Computed values

- β-Si3N4(0001) (F: 6.0 nm⁻², NH: 6.0 nm⁻²), etch step (*N)2SiF2 + HF(g) + H2O(g) → (*N)SiF3 + *NH + H2O(g) (HF breaking the Si-N back bond, with H2O as the proton's relay; once the site has reacted with 1 HF; the site also has a dative bond to *NH2), 1.50 nm² cell: r2SCAN+rVV10 (remark: so low a frequency is only rough) lower limit for the imaginary reaction-coordinate frequency of the activated complex 174 cm^-1
- α-cristobalite SiO2(101) at a hydroxyl coverage of 4.9 nm⁻² (one OH per silanol Si), reaction O-SiH2(NHtBu)* + NH3 → O-SiH(NH2)(NHtBu)* + H2 (co-reactant's ligand exchange; following O-H* + SiH2(NHtBu)2 → O-SiH2(NHtBu)* + tBuNH2; the grafted Si is bonded to one O of the surface), 1.63 nm² cell: r2SCAN+rVV10 lower limit for the imaginary reaction-coordinate frequency of the activated complex 551 cm^-1